{"formula": "Al3GaSc4N8", "sg": "Cm", "case": "substitutional phosphorus impurity at the nitrogen site (site 6 of 8), 1 in 24", "xc": "HSE06", "lattice constant a [Å]": 11.89, "lattice constant b [Å]": 3.330, "lattice constant c [Å]": 11.82, "mean distance from the doped site to its 4 nearest neighbours [Å]": 2.397, "change in volume per atom [%]": 4.307}